Computed values

r²SCAN predicts that bcc W Σ5 (310)[001] symmetrical tilt grain boundary with Ru impurity (segregation site: most open W, boundary area per solute atom = 0.79 nm²) (remark: this method missed its lab check) has a dopant or impurity segregation energy, bulk W substitutional site as zero (negative if trapped) of -0.69 eV.